First-principles data

According to r2SCAN, NdCo2P2 in I4/mmm has a Co local moment (4f moments not included) of 0.88 Bohr magnetons.

At the r2SCAN+U level, Dy$_2$Mo$_2$O$_7$ in I4$_1$/a shows a Mo local moment (4f moments not included) of 1.15 Bohr magnetons.

At the r2SCAN level, Pr$_2$S$_5$U in Pnma shows a U local moment (4f moments not included) of 1.87 Bohr magnetons.

According to r2SCAN, PmCmV$_2$O$_8$ in I-4m2 has a site moments without 4f moments (Cm) of 6.45 μB.

At the r2SCAN+U level, double perovskite CoMnNd$_2$O$_6$ shows a Co local moment (4f moments not included) of 2.53 Bohr magnetons and a Mn local moment (4f moments not included) of 2.76 Bohr magnetons.

At the r2SCAN level, brown phase BaCuNd$_2$O$_5$ shows a Cu local moment (4f moments not included) of 0.61 Bohr magnetons.

At the r2SCAN level, Tb2Ti3Ge4 in Pnma shows a Tb local moment (4f moments not included) of 0.05 Bohr magnetons.

At the r2SCAN level, hcp elemental erbium shows an Er local moment (4f moments not included) of 0.34 Bohr magnetons.

At the r2SCAN level, B$_4$Co$_{11}$Nd$_3$ in P6/mmm shows a B local moment (4f moments not included) of -0.03 Bohr magnetons.

At the r2SCAN level, tetragonal DyFe2B2 in I4/mmm shows a Dy local moment (4f moments not included) of -0.07 Bohr magnetons, a Fe local moment (4f moments not included) of 1.71 Bohr magnetons and a B local moment (4f moments not included) of -0.14 Bohr magnetons.

At the r2SCAN level, Nd8CoGa3 in P63mc shows a Co local moment (4f moments not included) of 1.10 Bohr magnetons.

According to r2SCAN, PrNi4Cd in F-43m has a Pr local moment (4f moments not included) of -0.05 Bohr magnetons and a Ni local moment (4f moments not included) of 0.25 Bohr magnetons.

According to r2SCAN+rVV10, PaPm$_2$Rb$_2$S$_6$ in C2/m has a Pa local moment (4f moments not included) of 0.89 Bohr magnetons.

According to r2SCAN+rVV10, Pr5CuBi3 in P63/mcm has a Cu local moment (4f moments not included) of 0.07 Bohr magnetons.

According to r2SCAN+rVV10, Cs$_3$Ho$_3$NpS$_8$ in R-3m has a Np local moment (4f moments not included) of 2.94 Bohr magnetons.

According to r2SCAN, NiPm$_6$S$_{14}$Si$_2$ in P3 has a Ni local moment (4f moments not included) of 1.43 Bohr magnetons.

According to r2SCAN, Er$_2$Mg in I4/mmm has an Er local moment (4f moments not included) of 0.27 Bohr magnetons.

At the r2SCAN+U level, quadruple perovskite Cu$_3$NdO$_{12}$Ru$_4$ shows a Ru local moment (4f moments not included) of 1.02 Bohr magnetons.

At the r2SCAN level, Co$_8$Mn$_4$Sm in I4/mmm shows a Sm local moment (4f moments not included) of -0.30 Bohr magnetons and a Mn local moment (4f moments not included) of 3.14 Bohr magnetons.

At the r2SCAN+rVV10 level, K2Sm2PaSe6 in C2/m shows a Pa local moment (4f moments not included) of 0.96 Bohr magnetons.

At the r2SCAN level, Co$_9$Si$_2$Sm in I4$_1$/amd shows a Sm local moment (4f moments not included) of -0.18 Bohr magnetons and a Si local moment (4f moments not included) of -0.08 Bohr magnetons.

At the r2SCAN level, Fe$_6$Ga$_6$Tb in Immm shows a Tb local moment (4f moments not included) of -0.15 Bohr magnetons.

According to r2SCAN+rVV10, Dy$_3$K$_4$PuS$_8$ in R-3m has a Pu local moment (4f moments not included) of 4.71 Bohr magnetons.

At the r2SCAN+rVV10 level, Cs$_3$PaPm$_3$S$_8$ in R-3m shows a Pa local moment (4f moments not included) of 0.90 Bohr magnetons.